Simulation summary

1. cubic boron nitride, Be–Be complex (Be_B–Be_B), charge -1, spin 1/2, about C2v symmetry, nucleus: N with 2 B at 1.49 Å and 2 Be at 1.69 to 1.70 Å, with the most spin: HSE smallest-magnitude principal value of the ¹⁴N hyperfine tensor -9.60 MHz, ¹⁴N HFC principal value A_ii (second largest in magnitude) -9.63 MHz, largest-magnitude principal component of the nitrogen-14 hyperfine interaction 62.2 MHz, core contribution to A_iso(¹⁴N) -23.7 MHz
2. wurtzite gallium(III) nitride in P63mc, Mo dopant on a Ga site, charge +1, spin 1, about C3v symmetry, nucleus: N with 4 Ga at 1.93 to 1.96 Å, 4.49 Å from the atom with the most spin, mean of 6 alike: HSE smallest-magnitude principal value of the ¹⁴N hyperfine tensor 0.35 MHz, ¹⁴N HFC principal value A_ii (second largest in magnitude) 0.38 MHz, largest-magnitude principal component of the nitrogen-14 hyperfine interaction 0.67 MHz, core contribution to A_iso(¹⁴N) -0.05 MHz
3. w-aluminium nitride, Pt dopant on an Al site, charge +1, spin 1, about C3v symmetry, nucleus: N with 4 Al at 1.87 to 1.90 Å, 4.79 Å from the atom with the most spin, mean of 6 alike: HSE smallest-magnitude principal value of the ¹⁴N hyperfine tensor 0.68 MHz, ¹⁴N HFC principal value A_ii (second largest in magnitude) 0.69 MHz, largest-magnitude principal component of the nitrogen-14 hyperfine interaction 2.19 MHz, core contribution to A_iso(¹⁴N) -0.43 MHz